Computed values

compound; symmetry; system; functional; remark; formation energy [eV]
monoclinic Hf5Se7Te3; Cm, no. 8; neutral interstitial Te (Te(i)), 30-atom cell, from the pure elements; mBEEF; doubtful: it includes the strain energy of another functional's geometry; 2.31
orthorhombic VCr2AlB4; Pmmm, no. 47; neutral Al-site vacancy (v(Al)), 32-atom cell, from the pure elements; r2SCAN+rVV10; -; 3.50